formula & space group & case & method & remark & energy of substitution [eV] \\
\hline
Mg2GeO4 & I41/amd & Ti substituting for Mg, 1 in 8 & DFT (r2SCAN) & - & 1.6 \\
hexagonal Sn3Y5 & P63/mcm, #193 & arsenic atom occupying a tin lattice site (As_Sn), on 1 of 12 sublattice sites & hybrid DFT (HSE06) & - & -0.8 \\
orthorhombic MoSTe & Pnma, #62 & bromine atom occupying a sulfur lattice site (Br_S), on 1 of 8 sublattice sites & rVV10 & - & 1.4 \\
monoclinic V5S8 & C2/m, #12 & chlorine atom occupying a vanadium lattice site (Cl_V) (site 3 of 3), on 1 of 10 sublattice sites & DFT (PBEsol) & - & 4.9 \\
La6SbTe3S2 & C2/m & Se substituting for S, 1 in 6 & hybrid DFT (HSE06) & doubtful: it includes the strain energy of another functional's geometry & 0.2 \\
reidite (ZrSiO4) & I41/a & B substituting for Si, 1 in 10 & hybrid DFT (HSE06) & doubtful: it includes the strain energy of another functional's geometry & 5.0 \\
orthorhombic CoBaSi2 & Pmmn, #59 & yttrium atom occupying a barium lattice site (Y_Ba), on 1 of 8 sublattice sites & MS1 & doubtful: it includes the strain energy of another functional's geometry & -0.4 \\
Sn2HfF8 & - & Pb substituting for Sn in a sheet, 1 in 8 & DFT (r2SCAN) & - & -0.3 \\